Simulation summary

Within HSE06 on r2SCAN geometries, an In atom (bonded to 6 O; 2.63 Å from the defect) at interstitial H (charge +1; as a hydroxyl; nearest metals Zn at 2.5 Å, Zn at 2.5 Å, In at 2.6 Å, In at 2.8 Å and In at 3.1 Å) in InGaZnO₄ in the amorphous state (remark: such values missed their lab check, which had only other elements; a learned potential made the glass; includes a lasting rearrangement of the glass) is found to have a ¹¹⁵In NMR quadrupolar coupling parameter C_Q of 281 MHz.